Formula & System & Theory & Ga 4p share of the orbital emptied by vertical ionization [%] & Ga 4s share of the orbital emptied by vertical ionization [%] & S 3p share of the orbital emptied by vertical ionization [%] & C 2p share of the orbital emptied by vertical ionization [%] & Share of the orbital emptied by vertical ionization that lies outside the free atoms' occupied shells [%] & Root-mean-square radius of the orbital emptied by vertical ionization [Å] \\
\hline
gaseous GaMe(SH) & name: methyl(sulfanyl)gallium & ωB97M-V//ωB97X-D3(BJ) & 32 & 28 & 16 & 12 & 7 & 1.9 \\